DFT results

At the PBEsol level, neutral O(i) in MgY3N (No. 221) (40-atom cell) shows a density of states N(E) averaged over approximately E_F ± 0.4 eV of 0.839 states/eV per atom.

According to r2SCAN, Ba8SrCa3N4Bi4 (No. 139) has a computed energy gap of 0.0 eV.

At the r²SCAN+rVV10 level, Mn substituting for Mo (site 6 of 7) in Nb3Mo13 (Amm2) (1 in 26) shows a ΔE_sub of 0.9 eV.

At the HSE06 level, the (111) surface of K2Po (Fm-3m) (14.3 Å film) shows a mean nearest-neighbor separation of 3.610 angstrom, a slab thickness between the outermost nuclei of 11.93 angstrom and a minimum distance between any two atoms of 3.591 angstrom.

According to r²SCAN+SOC, the (001) surface of Mg2LaY2 (No. 63) (11.0 Å film) has a density of states N(E) averaged over approximately E_F ± 0.2 eV of 1.258 states/eV per atom.

According to PBEsol, the (11-20) surface of ScAlN2 (No. 156) (6.6 Å film) has a specific surface energy of 1.6 J m⁻².

At the LDA level, a neutral Al-on-Cu antisite (10-fold site) in Y3Cu9Al2 (C2/m) (28-atom cell, from the pure elements) (remark: doubtful: it includes the strain energy of another functional's geometry) shows a defect formation energy of -0.7 eV.

According to r2SCAN, the (100) surface of MgZrN2 (No. 62) (9.6 Å film) has a specific surface energy of 1.5 J m⁻².

According to r2SCAN, O(N) in TiTaN (No. 156) (1 in 9) has a ΔE_sub of -0.9 eV.

At the BEEF-vdW level, La2H4BrCl (P2/m) shows a computed energy gap of 2.3 eV.

According to MACE-MPA-0 (machine-learned potential), Ba3LaMg10Si6 (No. 107) has an E_form of -0.3 eV atom⁻¹.

According to HSE06, LaCrF6 (No. 225) has a computed energy gap of 5.8 eV.

According to r²SCAN+D4, the (100) surface of CaLa2ThN4 (I4/mmm) (5.1 Å film) has a conduction band minimum below the vacuum level of 1.4 eV.

At the HSE06 level, the (110) surface of CaYRh2 (No. 123) (9.5 Å film) shows a density of states N(E) averaged over approximately E_F ± 0.2 eV of 0.484 states/eV per atom.

At the HSE06 level, the (001) surface of Na2Cu2ZrS4 (No. 12) (13.0 Å film) shows a computed lowest direct bandgap of 0.992 eV.

According to HSE06, Mg2GeSe4 (No. 121) has an E_form of -0.9 eV atom⁻¹.

At the PBEsol level, Li(Cu) (site 2 of 5) in Y2Cu7Al (No. 115) (1 in 28) shows a density of states N(E) averaged over approximately E_F ± 0.4 eV of 0.524 states/eV per atom.

At the r2SCAN level, neutral Va(Ba) in BaMnRhP2 (No. 119) (25-atom cell) shows a density of states N(E) averaged over approximately E_F ± 0.4 eV of 0.589 states/eV per atom.

According to PBEsol, the (110) surface of Hf3Se4 (No. 12) (13.7 Å film) has a computed energy gap of 0.0 eV.

According to HSE06, the (100) surface of SrTeF6 (No. 12) (4.5 Å film) has an E_vac − E_VBM of 7.5 eV.

According to HSE06, Ti4TaNbP2 (No. 38) has an average volume per atom of 15 Å³ per atom.

In experiments on undoped Mg2SiO4 (forsterite, Pnma), the band gap is 8.8 eV (298 K, approximate value). According to HSE06, Bi(Si) in modified spinel Mg2SiO4 (1 in 4) has a computed largest gap near E_F of 3.081 eV, a computed E_gap (HOMO-LUMO) of 1.140 eV, a total spin moment per cell of 1 μB and a maximum atom-resolved spin moment of 0.282 μB.

According to HSE06+D3(BJ), neutral Se(i) in HfZr3S6Se2 (No. 1) (24-atom cell) has a computed largest gap near E_F of 1.239 eV and a computed E_gap (HOMO-LUMO) of 1.239 eV.

At the BEEF-vdW level, neutral In(Ga) in InGaF6 (No. 163) (48-atom cell, from the pure elements) (remark: doubtful: it includes the strain energy of another functional's geometry) shows a defect formation energy of 0.7 eV.